When a Ga atom (bonded to 4 O; 3.61 Å from the defect) at an O vacancy holding two H (charge +2; as one H on metal and a hydroxyl; the missing O was bonded to 2 In and 2 Zn; nearest metals Zn at 1.7 Å, Zn at 1.9 Å, In at 2.9 Å, In at 3.4 Å and Ga at 3.5 Å) in amorphous phase of InGaZnO4 (270 K/ps quench) is calculated with HSE06 on r2SCAN geometries (remark: such values missed their lab check; a learned potential made the glass; includes a lasting rearrangement of the glass), the ⁷¹Ga C_Q is -11.4 MHz.